First-principles data

When Pt2AgGe4 (space group No. 12) is calculated with r2SCAN meta-GGA, the mean Bader charge on platinum atoms is -0.99 e, the mean Bader charge on silver atoms is 0.05 e and the mean Bader charge on germanium atoms is 0.48 e.
When LaMg14Al (space group No. 187) is calculated with r2SCAN meta-GGA, the mean Bader charge on lanthanum atoms is -1.87 e, the mean Bader charge on magnesium atoms is 0.34 e and the mean Bader charge on aluminum atoms is -2.89 e.
We ran r2SCAN+rVV10 on K5AuPoO2 (space group No. 123) and found that its mean Bader charge on potassium atoms is 0.78 e, its mean Bader charge on gold atoms is 0.01 e, its mean Bader charge on polonium atoms is -1.47 e and its mean Bader charge on oxygen atoms is -1.23 e.
We ran r2SCAN meta-GGA on Mg2Cu3Ga4 (space group No. 69) and found that its mean Bader charge on magnesium atoms is 1.59 e, its mean Bader charge on copper atoms is -0.58 e and its mean Bader charge on gallium atoms is -0.36 e.
When RuPd4 (space group No. 87) is calculated with r2SCAN meta-GGA, the mean Bader charge on ruthenium atoms is 0.41 e and the mean Bader charge on palladium atoms is -0.10 e.
When Cu5InSi (space group No. 123) is calculated with r2SCAN meta-GGA, the mean Bader charge on copper atoms is -0.09 e, the mean Bader charge on indium atoms is 0.30 e and the mean Bader charge on silicon atoms is 0.15 e.
We ran r2SCAN+rVV10 on CH3Cl3Sn (space group Pnma) and found that its mean Bader charge on tin atoms is 1.90 e, its mean Bader charge on carbon atoms is -0.45 e, its mean Bader charge on hydrogen atoms is 0.10 e and its mean Bader charge on chlorine atoms is -0.58 e.
When rhombohedral CrCl3 (space group R-3) is calculated with r2SCAN+U+rVV10, the mean Bader charge on chromium atoms is 1.65 e and the mean Bader charge on chlorine atoms is -0.55 e.
When CsAcMnS4 (space group No. 11) is calculated with r2SCAN+rVV10, the mean Bader charge on cesium atoms is 0.83 e, the mean Bader charge on manganese atoms is 1.20 e, the mean Bader charge on actinium atoms is 2.09 e and the mean Bader charge on sulfur atoms is -1.03 e.
When FrBaAs (space group No. 62) is calculated with r2SCAN+rVV10, the mean Bader charge on francium atoms is 0.62 e, the mean Bader charge on barium atoms is 1.24 e and the mean Bader charge on arsenic atoms is -1.86 e.
We ran r2SCAN+rVV10 on Co(C2H8N2)(C2O4) (space group P-1) and found that its mean Bader charge on nitrogen atoms is -1.14 e, its mean Bader charge on hydrogen atoms is 0.23 e, its mean Bader charge on cobalt atoms is 1.37 e, its mean Bader charge on carbon atoms is 1.03 e and its mean Bader charge on oxygen atoms is -1.25 e.
When Ce6Pd6P17 (space group I-43m) is calculated with r2SCAN meta-GGA, the mean Bader charge on cerium atoms is 1.69 e, the mean Bader charge on palladium atoms is -0.33 e and the mean Bader charge on phosphorus atoms is -0.48 e.
When Tl2Zr(PO4)2 (space group No. 147) is calculated with r2SCAN meta-GGA, the mean Bader charge on thallium atoms is 0.84 e, the mean Bader charge on zirconium atoms is 2.82 e, the mean Bader charge on phosphorus atoms is 3.88 e and the mean Bader charge on oxygen atoms is -1.53 e.
We ran r2SCAN meta-GGA on CoRhSi (space group P4/nmm) and found that its mean Bader charge on cobalt atoms is -0.01 e, its mean Bader charge on rhodium atoms is -0.56 e and its mean Bader charge on silicon atoms is 0.56 e.
When SrGaSn (space group No. 194) is calculated with r2SCAN meta-GGA, the mean Bader charge on strontium atoms is 1.35 e, the mean Bader charge on gallium atoms is -0.45 e and the mean Bader charge on tin atoms is -0.90 e.
We ran r2SCAN+U on Rb2Pu3OsO12 (space group No. 2) and found that its mean Bader charge on rubidium atoms is 0.90 e, its mean Bader charge on plutonium atoms is 2.56 e, its mean Bader charge on osmium atoms is 2.79 e and its mean Bader charge on oxygen atoms is -1.02 e.
We ran r2SCAN meta-GGA on L21 Ni2TaGa and found that its mean Bader charge on nickel atoms is -0.65 e, its mean Bader charge on tantalum atoms is 1.24 e and its mean Bader charge on gallium atoms is 0.05 e.
When LaNb2Ga4 (space group I4/mmm) is calculated with r2SCAN meta-GGA, the mean Bader charge on lanthanum atoms is 1.36 e, the mean Bader charge on niobium atoms is 0.56 e and the mean Bader charge on gallium atoms is -0.62 e.
When RbHgSnTe3 (space group No. 63) is calculated with r2SCAN+rVV10, the mean Bader charge on rubidium atoms is 0.79 e, the mean Bader charge on mercury atoms is 0.06 e, the mean Bader charge on tin atoms is 0.82 e and the mean Bader charge on tellurium atoms is -0.56 e.
When Mg2Ga4Al (space group I4/mmm) is calculated with r2SCAN meta-GGA, the mean Bader charge on magnesium atoms is 1.58 e, the mean Bader charge on gallium atoms is -0.79 e and the mean Bader charge on aluminum atoms is 0.01 e.
We ran r2SCAN+rVV10 on C9H7FO4 (space group P-1) and found that its mean Bader charge on carbon atoms is 0.48 e, its mean Bader charge on hydrogen atoms is 0.18 e, its mean Bader charge on oxygen atoms is -1.21 e and its mean Bader charge on fluorine atoms is -0.69 e.
We ran r2SCAN meta-GGA on YNbNi2Sn2 (space group No. 31) and found that its mean Bader charge on yttrium atoms is 1.61 e, its mean Bader charge on niobium atoms is 1.16 e, its mean Bader charge on nickel atoms is -1.00 e and its mean Bader charge on tin atoms is -0.38 e.
When NiRhF4 (space group P-1) is calculated with r2SCAN+U, the mean Bader charge on nickel atoms is 1.51 e, the mean Bader charge on rhodium atoms is 1.23 e and the mean Bader charge on fluorine atoms is -0.68 e.
When Ba2MgO2Cl2 (space group No. 139) is calculated with r2SCAN meta-GGA, the mean Bader charge on barium atoms is 1.54 e, the mean Bader charge on magnesium atoms is 1.74 e, the mean Bader charge on oxygen atoms is -1.57 e and the mean Bader charge on chlorine atoms is -0.84 e.